DFT results

r2SCAN run on La4Pt3Cu (No. 6) finished: mean Bader basin volume (La) = 23.0 Å³, mean Bader basin volume (Pt) = 29.4 Å³, mean Bader basin volume (Cu) = 22.2 Å³
r2SCAN run on AlHf4N3 (No. 194) finished: mean Bader basin volume (Al) = 21.7 Å³, mean Bader basin volume (Hf) = 12.9 Å³, mean Bader basin volume (N) = 11.9 Å³
r2SCAN run on SrAu2(SO4)4 (C2/m) finished: mean Bader basin volume (Sr) = 17.2 Å³, mean Bader basin volume (Au) = 19.9 Å³, mean Bader basin volume (S) = 3.6 Å³, mean Bader basin volume (O) = 15.5 Å³
r2SCAN+U run on Eu2Cu(SO4)2(TeO3)2 (No. 2) finished: mean Bader basin volume (Eu) = 15.0 Å³, mean Bader basin volume (Cu) = 8.9 Å³, mean Bader basin volume (Te) = 18.1 Å³, mean Bader basin volume (S) = 3.5 Å³, mean Bader basin volume (O) = 14.8 Å³